{"formula": "Al₂LuLaO₆", "sg": "P4/mmm", "xc": "SevenNet-l3i5 (machine-learned potential)", "arithmetic mean of the Voigt and Reuss shear moduli [GPa]": 111.5, "VRH-averaged elastic modulus E [GPa]": 282.1, "stiffness matrix element C11 [GPa]": 316.1, "stiffness matrix element C12 [GPa]": 151.9, "stiffness matrix element C13 [GPa]": 134.7, "stiffness matrix element C33 [GPa]": 322.6}
{"formula": "BiNaCs₂I₆", "sg": "P4/mmm", "case": "67% unlike-species pairs, P4/mmm ordering", "xc": "PBE", "volume [Å³/atom]": 50}